DFT results

monoclinic InSbS₃ in No. 8 (under an applied pressure of 0.5 GPa) was studied in PBE+D3, where its volume equals 29.9 Å³ per atom.
Within r²SCAN, orthorhombic Pb₂SnSeTe₂ in No. 44 ((010)-plane biaxial strain: +1.6%) is found to have a lattice constant a of 4.563 Å, a lattice constant b of 6.355 Å, a lattice constant c of 13.82 Å, a density of 7.185 g/cm³, a mean distance to the nearest neighbour of 3.065 Å and a shortest distance from Sn to its first shell of neighbours of 3.077 Å.